Formula, Space group, Case, Theory, Remark, Result
Pb2Al16Ga9P18As9, "Imm2, orthorhombic", dopant pair: middle, DFT (r2SCAN), "doubtful: the moment doesn't fit the electron count, so bands are partly filled on this k-mesh", net spin moment of the cell 0.500 μB; largest spin moment on one atom 0.031 μB
ZnPdMg3, "C2/m, monoclinic", "(001) face, 11.3 Å slab", hybrid DFT (HSE06), -, work function 3.64 eV
In2Hf, "I41/amd, tetragonal", "(001) face, 13.4 Å slab", DFT (r2SCAN), -, mean distance to the nearest neighbour 3.031 Å; distance between the film's outermost nuclei 11.89 Å; shortest distance between two atoms 2.975 Å
SnCdRb2Cl6, "R-3, rhombohedral", -, rVV10, -, mean electron mass 0.42 electron masses
CdNaRbO2, "C2/c, monoclinic", "(001) face, 7.2 Å slab", DFT (PBEsol), -, ionization potential 3.74 eV
Ir5Sc2P2, "P4/mmm, tetragonal", -, DFT (PBEsol), -, density of states within about 0.4 eV of the Fermi level 0.369 states/eV per atom
Y8As3Te4Se, "R-3m, rhombohedral", "neutral vacancy on the Y sublattice (V_Y) (next to 3 As and 3 Te), supercell size: 32 atoms", r2SCAN+SOC, -, density of states within about 0.4 eV of the Fermi level 0.334 states/eV per atom
TiWCo5RuAl4, Pmmm, -, PBEsol+DMFT, -, largest lasting moment of a d shell in the paramagnet 0.362 μB; largest instantaneous moment of a d shell 1.586 μB; mass enhancement of the quasiparticles 1.546
Bi2In6Ni, "P-62m, hexagonal", -, DFT (PBEsol), without LO-TO splitting, top optical phonon 156 cm⁻¹
NiFe7, "I4/mmm, tetragonal", "neutral vacancy on the Fe sublattice (V_Fe) (site 1 of 3), supercell size: 32 atoms", DFT (PBEsol), -, density of states within about 0.4 eV of the Fermi level 1.045 states/eV per atom; spin polarisation near the Fermi level -11.41 %; net spin moment of the cell 68.33 μB; largest spin moment on one atom 2.615 μB
AlAuHf, "P63/mmc, hexagonal", "(11-20) face, 6.7 Å slab", PET-OMat-S (machine-learned potential), -, surface energy 1.50 J/m²
Pd2Sc2Ca, "P4/mbm, tetragonal", -, DFT (PBEsol), -, volume 20.5 Å³ per atom
Ni5Co6Ir, "Immm, orthorhombic", "(001) face, 15.7 Å slab", DFT (LDA), -, theoretical band gap 0.00 eV
Pb2CaO2Cl2, -, two-dimensional crystal, DFT (LDA), -, electron affinity 3.45 eV
La2AuGe, P4/mmm, "neutral Ge vacancy, 32-atom cell, from the pure elements", optPBE-vdW, doubtful: it includes the strain energy of another functional's geometry, defect formation energy 1.10 eV
TiHf2Se4Te2, "Cm, monoclinic", -, rVV10, -, energy of formation -1.04 eV per atom
WSnCdO6, "P42nm, tetragonal", "neutral vacancy on the Cd sublattice (V_Cd), supercell size: 36 atoms", DFT (PBEsol), "doubtful: the moment doesn't fit the electron count, so bands are partly filled on this k-mesh", net spin moment of the cell 1.78 μB; largest spin moment on one atom 0.479 μB
InSc3S, "R-3m, rhombohedral", "Bi at the In position (Bi_In), substituted fraction x = 1/7", DFT (LDA), doubtful: it includes the strain energy of another functional's geometry, substitution energy 0.18 eV
OsSbTe, "P21/c, monoclinic", -, MS-PBEl, doubtful: it includes the strain energy of another functional's geometry, energy of formation -0.11 eV per atom
FeSc3C3, "Cmcm, orthorhombic", "Os at the Fe position (Os_Fe), substituted fraction x = 1/4", DFT (PBEsol), doubtful, density of states within about 0.4 eV of the Fermi level 0.572 states/eV per atom; net spin moment of the cell 0.097 μB; largest spin moment on one atom 0.577 μB
AlIn3Sb3As, "Amm2, orthorhombic", -, PET-OMAD-S+D3(BJ) (machine-learned potential), -, volume 30.4 Å³ per atom
NiRu3La2, "R-3m, rhombohedral", "neutral vacancy on the Ni sublattice (V_Ni), supercell size: 24 atoms", DFT (PBEsol), -, density of states within about 0.4 eV of the Fermi level 0.950 states/eV per atom
Ti2Se3, "R-3c, rhombohedral", "(11-20) face, 12.5 Å slab", r2SCAN+D3(BJ)-ATM, -, surface energy 0.90 J/m²
Ga7AlSe5S3, P3m1, "In substituting for Ga (site 4 of 7), 1 in 21", HSE06+D3(BJ), doubtful: it includes the strain energy of another functional's geometry, substitution energy 0.23 eV
sigma-Ni2P2O7, -, "(010) face, 9.8 Å slab", HISS, not the ground state; doubtful: it includes the strain energy of another functional's geometry, surface energy 0.65 J/m²
AlGaAu2Ba, "P4/nmm, tetragonal", "(100) face, 4.6 Å slab", HISS, -, theoretical band gap 0.00 eV
AlIn5P4As2, "Pm, monoclinic", "Te at the P position (Te_P) (site 3 of 4), substituted fraction x = 1/16", rev-vdW-DF2, -, theoretical widest gap near the Fermi level 0.323 eV; theoretical gap between filled and empty levels 0.000 eV
Ba4SiCl4, C2/m, "(110) surface, 13.2 Å film", r2SCAN+D3(BJ)-ATM, -, surface energy 0.54 J/m²
CoFe3NbZr, "R3m, rhombohedral", -, mBEEF, not the ground state; doubtful, largest spin moment on one atom 1.915 μB
NiPd2Pt2Fe4, "C2/m, monoclinic", "(100) face, 5.4 Å slab", hybrid DFT (HSE06), -, net moment 1.75 μB per atom
Ga3PSb2, R3, -, HSEsol+SOC, -, theoretical gap between filled and empty levels 0.029 eV
La8Sb2SeS5, "Fmmm, orthorhombic", -, DFT (r2SCAN), -, theoretical band gap 0.00 eV